* GaAlNP [No. 160], point defect V_P^0, 28 atoms per supercell: PBE mean outward displacement of first-shell atoms from the defect site -0.166 Å, greatest distance moved by any host atom 0.332 Å
* ScAl2As3 [No. 187], point defect V_Sc^0, 24 atoms per supercell: PBEsol mean outward displacement of first-shell atoms from the defect site 0.021 Å, greatest distance moved by any host atom 0.087 Å
* SnSiGe2 [No. 156], point defect Sn_Ge^0 (site 1 of 6), 36 atoms per supercell: PBE mean outward displacement of first-shell atoms from the defect site 0.131 Å, greatest distance moved by any host atom 0.148 Å
* Sb4Se3Te3 [No. 6], point defect V_Se^0 (site 5 of 6), 40 atoms per supercell: PBE+D3(BJ) mean outward displacement of first-shell atoms from the defect site -0.213 Å, greatest distance moved by any host atom 0.272 Å
* Y2Sc3InN6 [Pm], neutral Sc vacancy (site 3 of 3), 36-atom cell: PBE mean outward displacement of first-shell atoms from the defect site 0.274 Å, greatest distance moved by any host atom 0.395 Å
* SnGe3Si8 [No. 156], point defect V_Si^0 (site 6 of 8), 36 atoms per supercell: PBE mean outward displacement of first-shell atoms from the defect site -0.275 Å, greatest distance moved by any host atom 0.303 Å
* Ba2ZrTiO6 [Fm-3m], neutral Ti-on-Zr antisite, 40-atom cell: PBE mean outward displacement of first-shell atoms from the defect site -0.073 Å, greatest distance moved by any host atom 0.169 Å
* CuAu-ordered Ga2PAs [No. 115], point defect V_P^0, 32 atoms per supercell: PBEsol mean outward displacement of first-shell atoms from the defect site -0.210 Å, greatest distance moved by any host atom 0.232 Å
* PbSnO2 [No. 129], point defect Pb_Sn^0, 32 atoms per supercell: PBE+D3(BJ) mean outward displacement of first-shell atoms from the defect site 0.084 Å, greatest distance moved by any host atom 0.084 Å
* Mo2STe3 [P3m1], neutral Te vacancy (site 2 of 3), 24-atom cell: rev-vdW-DF2 mean outward displacement of first-shell atoms from the defect site -0.094 Å, greatest distance moved by any host atom 0.120 Å
* In5AlP6 [No. 1], point defect Al_In^0 (site 3 of 5), 24 atoms per supercell: PBEsol mean outward displacement of first-shell atoms from the defect site -0.122 Å, greatest distance moved by any host atom 0.142 Å
* Hf3ZrO8 [No. 1], point defect V_O^0 (site 1 of 8), 36 atoms per supercell: PBEsol mean outward displacement of first-shell atoms from the defect site -0.008 Å, greatest distance moved by any host atom 0.067 Å
* ZnInAlO4 [No. 160], point defect V_Al^0, 49 atoms per supercell: PBE mean outward displacement of first-shell atoms from the defect site 0.307 Å, greatest distance moved by any host atom 0.369 Å
* TaMoSe4 [No. 187], point defect V_Mo^0, 24 atoms per supercell: rev-vdW-DF2 mean outward displacement of first-shell atoms from the defect site -0.002 Å, greatest distance moved by any host atom 0.029 Å
* zinc tin diphosphide (ZnSnP2) [No. 115], point defect P_Zn^0, 32 atoms per supercell: PBE mean outward displacement of first-shell atoms from the defect site 0.029 Å, greatest distance moved by any host atom 0.041 Å
* WMoTe4 [No. 11], point defect V_Te^0 (site 4 of 4), 24 atoms per supercell: PBE+D3(BJ) mean outward displacement of first-shell atoms from the defect site 0.094 Å, greatest distance moved by any host atom 0.141 Å
* zinc orthosilicate phase II, point defect Zn_Si^0, 28 atoms per supercell: PBE mean outward displacement of first-shell atoms from the defect site 0.253 Å, greatest distance moved by any host atom 0.254 Å
* Ba2TiTaO6 [No. 123], point defect V_O^0 (next to 1 Ta and 1 Ti), 30 atoms per supercell: PBEsol mean outward displacement of first-shell atoms from the defect site 0.038 Å, greatest distance moved by any host atom 0.039 Å
* TaW6Mo [No. 166], point defect V_Mo^0, 32 atoms per supercell: r²SCAN mean outward displacement of first-shell atoms from the defect site -0.031 Å, greatest distance moved by any host atom 0.042 Å
* Ca3VCAs2 [P-6m2], neutral V vacancy, 28-atom cell: PBE mean outward displacement of first-shell atoms from the defect site 0.362 Å, greatest distance moved by any host atom 0.362 Å
* Ge5SiN8 [No. 82], point defect V_Ge^0 (site 1 of 2), 28 atoms per supercell: PBE mean outward displacement of first-shell atoms from the defect site -0.037 Å, greatest distance moved by any host atom 0.080 Å
* Ag3Cu3AlSn [No. 6], point defect V_Al^0, 32 atoms per supercell: r²SCAN mean outward displacement of first-shell atoms from the defect site 0.015 Å, greatest distance moved by any host atom 0.173 Å
* Ga3AlAs2Sb2 [Pmm2], neutral As-on-Ga antisite (site 3 of 3), 32-atom cell: PBE mean outward displacement of first-shell atoms from the defect site 0.099 Å, greatest distance moved by any host atom 0.142 Å
* Mg2Ga3AlO8 [No. 44], point defect V_Mg^0, 28 atoms per supercell: LDA mean outward displacement of first-shell atoms from the defect site 0.092 Å, greatest distance moved by any host atom 0.120 Å
* RbMgBO3 [P63/mmc], neutral Mg vacancy, 36-atom cell: r²SCAN mean outward displacement of first-shell atoms from the defect site 0.515 Å, greatest distance moved by any host atom 0.569 Å
* NbWGeSi3 [No. 38], point defect Ge_W^0, 36 atoms per supercell: PBEsol mean outward displacement of first-shell atoms from the defect site 0.090 Å, greatest distance moved by any host atom 0.108 Å
* GaAl5N6 [No. 156], point defect V_Al^0 (site 1 of 5), 48 atoms per supercell: PBEsol mean outward displacement of first-shell atoms from the defect site 0.221 Å, greatest distance moved by any host atom 0.229 Å
* SnGeSi [No. 156], point defect Sn_Si^0 (next to 4 Sn), 24 atoms per supercell: PBEsol mean outward displacement of first-shell atoms from the defect site 0.140 Å, greatest distance moved by any host atom 0.199 Å
* full-Heusler LiPd2Ge, point defect Ge_Pd^0, 32 atoms per supercell: r²SCAN mean outward displacement of first-shell atoms from the defect site 0.014 Å, greatest distance moved by any host atom 0.051 Å
* InGa2N3 [No. 119], point defect V_Ga^0, biaxially strained by +2% in the (001) plane (ordered-cell indices), supercell of 30 atoms: PBEsol mean outward displacement of first-shell atoms from the defect site 0.310 Å, greatest distance moved by any host atom 0.340 Å
* chalcopyrite LISe, point defect V_In^0, 32 atoms per supercell: PBEsol mean outward displacement of first-shell atoms from the defect site -0.263 Å, greatest distance moved by any host atom 4.085 Å
* copper gallium disulfide (CuGaS2) [No. 166], point defect V_Cu^0, 28 atoms per supercell: r²SCAN mean outward displacement of first-shell atoms from the defect site 0.077 Å, greatest distance moved by any host atom 0.080 Å